Calculated properties

With GGA-PBEsol, we obtain for Ag diffusion along the Ru(0001)/Ti-terminated TiN(111) coincidence interface (coincidence-site match of 16:13 surface cells, θ = 13.9°, TiN strain 0.3%, 0.3%) (remark: the same calculation in r2SCAN missed its lab check; an idealized interface) an energy difference between substitutional Ag and the most stable state of Ag there of 0.00 eV and an energy of the Ag–vacancy pair on the Ru lattice sites above the Ag ground-state configuration there of 1.53 eV.